Computed values

Crystal, Symmetry, Case, Method, Remark, Workfunction [eV], lab value
Fe3Re, -, "(0001)-cut slab, ~10 Å thick ({0001} of the parent hexagonal lattice), outermost Fe replaced by Os", PBEsol, doubtful, 5.43, -
rhombohedral NbTaC2 (10-10), "R-3m, no. 166", slab thickness = 4.6 Å, PBE, -, 4.40, -
cubic RuReTa2 (110), "Fm-3m, no. 225", slab thickness = 4.5 Å, PBE, -, 4.39, -
monoclinic Al6NbTa (010), "C2/m, no. 12", slab thickness = 5.8 Å, PBE, -, 4.40, -
TlIn, R-3m, "(11-20) surface, 7.0 Å film", PBE, -, 3.74, -
tetragonal Ru2LaP2 (101), "I4/mmm, no. 139", slab thickness = 11.3 Å, r²SCAN+rVV10, -, 4.74, -
monoclinic NbTa5C6 (010), "C2/m, no. 12", slab thickness = 9.5 Å, PBE, -, 4.00, -
MnP-type nickel monosilicide (100), -, slab thickness = 7.8 Å, PBE, -, 4.82, NiSi (Pnma): work function 4.82 eV
tetragonal Co2Sb (100), "P4/nmm, no. 129", slab thickness = 9.3 Å, LDA, -, 4.56, -
hcp copper (10-11), -, slab thickness = 7.9 Å, PBEsol, -, 4.73, "Cu (phase not stated): work function 4.48 eV (approximate, surface state affects value, photoelectric threshold)"
3R-RhCuO2 (11-20), -, slab thickness = 4.6 Å, r²SCAN, -, 4.71, -
orthorhombic AlPtCo2 (110), "Pmmm, no. 47", slab thickness = 4.3 Å, PBE, -, 4.73, -
TiCrCN, R3m, "(11-20) surface, 8.9 Å film", PBEsol, not the ground state, 3.86, -
trigonal ScGe2SbSe5, "P3m1, no. 156", "freestanding sheet, 2-layer", HSE06, "doubtful: the step to a band edge, which was taken from another method's bands, may not hold here", 6.45, -
Ta2AsP, -, "(010)-cut slab, ~8 Å thick ({100} of the parent tetragonal lattice), outermost As replaced by Sb", r²SCAN+SOC, -, 4.73, -
L10 AuCu, P4/mmm, "(110) surface, 8.1 Å film", LDA, -, 5.30, -
monoclinic indium monotelluride (100), "C2/m, no. 12", slab thickness = 11.5 Å, HSEsol, -, 4.50, -
PtAu, P-6m2, "(11-20) surface, 9.7 Å film", WC, -, 5.25, -
FeB-type titanium monosilicide (100), "Pnma, no. 62", slab thickness = 6.5 Å, rVV10, -, 3.23, -
tetragonal TiNbO4 (100), "I-4m2, no. 119", slab thickness = 5.9 Å, revPBE, -, 3.54, -
SnMg, -, "(100)-cut slab, slab thickness of about 11 Å, surface indexed in the ordered cell", PBE+SOC, -, 3.53, -
C14 Laves phase Re2Y (10-10), -, slab thickness = 14.1 Å, PBE, -, 3.17, -
orthorhombic W2VSi6 (001), "Fmmm, no. 69", slab thickness = 6.8 Å, WC, -, 4.44, -
Ni2GeSi, Pmc21, "(010) surface, 5.7 Å film", revPBE, -, 3.92, -